Computed values

crystal; system; method; remark; result
a-HfO2 with a surface OH coverage of 6.7 per nm²; "reaction O-H* + Hf(NMe2)4 → O-Hf(NMe2)3* + HNMe2 (Hf(NMe2)4 = tetrakis(dimethylamido)hafnium) at a full inhibitor layer of 2,2,6,6-tetramethyl-3,5-heptanedione (enol) (bound by Hthd + OH* → C11H19O2* + H2O; 1.7 per nm²), 1.19 nm² cell"; r2SCAN+rVV10; "not checked against measurements; a surface atom is drawn up, over an unknown barrier; an unconfirmed saddle; one patch of a glass that a learned potential made"; "transition-state energy (relative to the separated reactants) 1.18 eV; activation barrier (from the adsorbed state) 1.83 eV; shift of the transition-state energy by the inhibitor (inhibited less uninhibited surface, each at its best site) 3.24 eV"
amorphous Si3N4 with 4.3 NH2 and 4.3 NH per nm²; "reaction Mo(CO)6 → MoC6O6(NH2)* (in which the surface's Si-N bond parts, with what it took from the surface in brackets) at a full inhibitor layer of benzotriazole (bound by benzotriazole + NH2* → C6H4N3* + NH3; 3.4 per nm²), less one molecule per cell,, 1.16 nm² cell"; r2SCAN+rVV10; "not checked against measurements; from a constrained structure, not a true saddle; its edge-sharing tetrahedra may be unusually reactive; one patch of a glass that a learned potential made; the slab has a lower form"; "transition-state energy (relative to the separated reactants) 2.97 eV; activation barrier (from the adsorbed state) 3.66 eV; shift of the transition-state energy by the inhibitor (inhibited less uninhibited surface, each at its best site) 1.97 eV"
SiCO glass without hydrogen (carbon content 9 at.%, represented by Si42C10O64); reaction Si-O + H2 → Si-H + H-O of one molecule with one Si-O bond, at one 1.67 Å bond picked for a low transition state, with the attacked Si bonded to 4 O, and the leaving O to 2 Si at an angle of 158° to the bond; r2SCAN+rVV10; "barely checked against measurements; the glass is a bond-switching model; probably about 0.2 eV too low, to judge by coupled cluster on molecules"; "transition-state energy (relative to the free gas and the empty glass) 1.50 eV; activation barrier (from the molecule's lowest state beside the bond) 1.59 eV"
a-SiO2 with a surface OH coverage of 4.1 per nm²; "reaction O-H* + AlCl3 → O-AlCl2* + HCl at a full inhibitor layer of (dimethylamino)trimethylsilane (bound by SiMe3(NMe2) + H* → SiC3H9* + C2H7N; 2.8 per nm²), 1.45 nm² cell"; ωB97M-V//r2SCAN+rVV10; "not checked against measurements; one patch of a glass that a learned potential made; the slab has a lower form"; "transition-state energy (relative to the separated reactants) 0.32 eV; activation barrier (from the adsorbed state) 1.19 eV; shift of the transition-state energy by the inhibitor (inhibited less uninhibited surface, each at its best site) 1.37 eV; reaction energy (from the separated reactants to the separated products) -0.61 eV"
bare TiN(100); "reaction [C4H9S]* + ZrCl4 → Cl* + [C4H9S]ZrCl3 at a full inhibitor layer of butanethiol (bound by BuSH → C4H9S* + ½ H2; 5.6 per nm²), 1.78 nm² cell"; optB88-vdW//r2SCAN+rVV10; "not checked against measurements; from a constrained structure, not a true saddle; the reference layer relaxed to a lower form; the top may be a constrained point on the way into the layer"; "transition-state energy (relative to the separated reactants) 2.37 eV; activation barrier (from the adsorbed state) 2.82 eV"
bare ruthenium(0001); "reaction [C5H14NSi]* + HfCp(OMe)3 → OMe* + [C5H14NSi]Hf(C5H5)(OMe)2* (HfCp(OMe)3 = (cyclopentadienyl)trimethoxohafnium) at a full inhibitor layer of (dimethylamino)trimethylsilane (bound by SiMe3(NMe2) → SiC5H14N* + ½ H2; 1.9 per nm²), 1.57 nm² cell"; r2SCAN+rVV10; "not checked against measurements; an unconfirmed saddle"; "transition-state energy (relative to the separated reactants) 1.43 eV; activation barrier (from the adsorbed state) 1.82 eV"
bare copper(111); "reaction HfCpCl3 → Hf(C5H5)Cl2* + Cl* (HfCpCl3 = trichloro(cyclopentadienyl)hafnium) at a full inhibitor layer of butanethiol (bound by BuSH → C4H9S* + ½ H2; 6.1 per nm²), less one molecule per cell,, 1.48 nm² cell"; optB88-vdW//r2SCAN+rVV10; not checked against measurements; "transition-state energy (relative to the separated reactants) 2.05 eV; activation barrier (from the adsorbed state) 2.81 eV; shift of the transition-state energy by the inhibitor (inhibited less uninhibited surface, each at its best site) 2.68 eV"
a-Al2O3 with a surface OH coverage of 7.2 per nm²; "reaction Mo(CO)6 → Mo(CO)5* + CO at a full inhibitor layer of isopropanol (bound by iPrOH + OH* → C3H7O* + H2O; 3.6 per nm²), less one molecule per cell,, 1.11 nm² cell"; HSE06-D3(BJ)//r2SCAN+rVV10; "not checked against measurements; one patch of a glass that a learned potential made; the slab has a lower form"; "transition-state energy (relative to the separated reactants) 0.92 eV; activation barrier (from the adsorbed state) 1.61 eV; reaction energy (from the separated reactants to the adsorbed products) 0.49 eV; reaction energy (from the separated reactants to the separated products) 0.57 eV"
a-Si2N2O; reaction Si-N + H2 → Si-H + H-N of one molecule with one Si-N bond, at one 1.69 Å bond picked as typical, with the attacked Si bonded to 1 O and 3 N, and the leaving N to 3 Si at angles of 90° and 156° to the bond; r2SCAN on r2SCAN+rVV10 geometries; "barely checked against measurements; a learned potential made the glass; probably about 0.2 eV too low, to judge by coupled cluster on molecules; the attacked bond doesn't fully break"; "transition-state energy (relative to the free gas and the empty glass) 2.94 eV; activation barrier (from the molecule's lowest state beside the bond) 2.51 eV"
bare molybdenum(110); reaction acetone → C3H5O* + H* (by C-H scission), 1.12 nm² cell; RPBE//r2SCAN+rVV10; r2SCAN+rVV10 missed its lab check on barriers; transition-state energy (relative to the separated reactants) -0.14 eV
bare W(110); "reaction [C4H11O3Si]* + Mo(CO)6 → [C4H11O3Si]Mo(CO)5* + CO at a full inhibitor layer of butyltrihydroxysilane (bound by Si(nBu)(OH)3 → SiC4H11O3* + ½ H2; 5.4 per nm²), 1.48 nm² cell"; r2SCAN+rVV10; "not checked against measurements; from a constrained structure, not a true saddle"; "transition-state energy (relative to the separated reactants) 4.03 eV; activation barrier (from the adsorbed state) 4.45 eV"
hydrogenated amorphous silicon nitride (SiN:H) with 20% H (modelled as Si44N62H26); reaction Si-N + H2S → Si-SH + H-N of one molecule with one Si-N bond, at one 1.75 Å bond picked as typical, with the attacked Si bonded to 4 N, and the leaving N to 3 Si at angles of 112° and 124° to the bond; r2SCAN+rVV10; "barely checked against measurements; the glass is a bond-switching model; other bonds change too; probably about 0.2 eV too low, to judge by coupled cluster on molecules; the attacked bond doesn't fully break"; "transition-state energy (relative to the free gas and the empty glass) 5.93 eV; activation barrier (from the molecule's lowest state beside the bond) 5.12 eV"
a-SiCN:H (39 at.% H, Si36N22C28H54); reaction Si-C + HF → Si-F + H-C of one molecule with one Si-C bond, at one 1.91 Å bond picked as typical, with the attacked Si bonded to 1 N and 3 C, and the leaving C to 4 Si at angles of 99°, 102° and 108° to the bond; r2SCAN+rVV10; "barely checked against measurements; the glass is a bond-switching model; probably about 0.2 eV too low, to judge by coupled cluster on molecules"; "transition-state energy (relative to the free gas and the empty glass) 1.62 eV; activation barrier (from the molecule's lowest state beside the bond) 2.03 eV"
a-TiO2 with a surface OH coverage of 4.1 per nm²; "reaction O-[C6H11]* + MoO2Cl2 → O-MoOCl2(O[C6H11])* at a full inhibitor layer of 3-hexyne (bound by hexyne + H* → C6H11*; 2.7 per nm²), 1.46 nm² cell"; rev-vdW-DF2//r2SCAN+rVV10; "not checked against measurements; an unconfirmed saddle; one patch of a glass that a learned potential made"; "transition-state energy (relative to the separated reactants) 0.44 eV; activation barrier (from the adsorbed state) 0.97 eV"
hydroxylated monoclinic ZrO2(-111), with 4.5 bridging OH per nm²; "reaction O-H* + Hf(NMe2)4 → O-Hf(NMe2)3* + HNMe2 (Hf(NMe2)4 = tetrakis(dimethylamido)hafnium) at a full inhibitor layer of aniline (bound by aniline + OH* → C6H6N* + H2O; 2.3 per nm²), less one molecule per cell,, 1.33 nm² cell"; rev-vdW-DF2//r2SCAN+rVV10; "not checked against measurements; other bonds change too"; "transition-state energy (relative to the separated reactants) -1.55 eV; shift of the transition-state energy by the inhibitor (inhibited less uninhibited surface, each at its best site) 0.33 eV; reaction energy (from the separated reactants to the adsorbed products) -1.58 eV; reaction energy (from the separated reactants to the separated products) -1.91 eV"
BPSG with an atomic ratio B:P:Si = 3:2:14 (modeled as Si28B6P4O75); reaction P-O + H2 → P-H + H-O of one molecule with one P-O bond, at one 1.56 Å bond picked as typical, with the attacked P bonded to 4 O, and the leaving O to 1 P and 1 Si at an angle of 143° to the bond; r2SCAN on r2SCAN+rVV10 geometries; "barely checked against measurements; the glass is a bond-switching model; other bonds change too; probably about 0.2 eV too low, to judge by coupled cluster on molecules; the highest of 2 saddles; the H passes by way of another atom; a higher saddle may lie on the way"; "transition-state energy (relative to the free gas and the empty glass) 2.27 eV; activation barrier (from the molecule's lowest state beside the bond) 1.89 eV"